Calculated properties

PbSiN2 (space group I-42d) by DFT-PBEsol => calculated smallest direct gap 0.919 eV
HfZrAuAg (space group P4mm) by DFT-r2SCAN => phonon-limited resistivity at 300 K 17.7 μΩ cm